Crystal; System; Method; Remark; Initial-state In 1s binding-energy shift (relative to its element's mean in the defect-free film) [eV]; Initial-state In 1s binding-energy shift (relative to the same atom without the defect) [eV]
amorphous phase of In-Ga-Zn-O with 10:1:1 cation stoichiometry; "In atom (bonded to 6 O; 3.82 Å from the defect) at an O vacancy holding two H (charge 0; as two H on metals; the missing O was bonded to 3 In and 1 Zn; nearest metals In at 2.1 Å, In at 2.2 Å, Zn at 2.3 Å, In at 3.1 Å and In at 3.2 Å)"; r2SCAN meta-GGA; "not checked against measurements; a learned potential made the glass; with the core hole its sign may differ"; -0.32; -0.29
amorphous phase of In-Ga-Zn-O with 4:1:1 cation stoichiometry; "In atom (with a share of the trapped electrons; neighbours O at 2.13, 2.14, 2.18 and 2.49 Å; nearest metal In at 2.82 Å; 5.17 Å from the defect) at interstitial H (charge -1; as a hydroxyl; nearest metals In at 2.4 Å, Zn at 2.5 Å, In at 2.5 Å, In at 2.8 Å and In at 2.9 Å)"; r2SCAN meta-GGA; "not checked against measurements; a learned potential made the glass; metals trap two of the electrons, and in HSE06 such forms are almost never as stable as charge +1; includes a lasting rearrangement of the glass; without the cell's charged background, about 0.2 eV higher per unit of positive charge; with the core hole its sign may differ"; 0.29; 0.02